compound & space group & functional & density [g/cm³] & energy above competing phases [meV/atom] & cohesive energy [eV/atom] \\
\hline
tetragonal rubidium magnesium phosphide (RbMg4P3) & P4/mmm, tetragonal & r²SCAN+rVV10 & 2.39 & 24 & 3.14 \\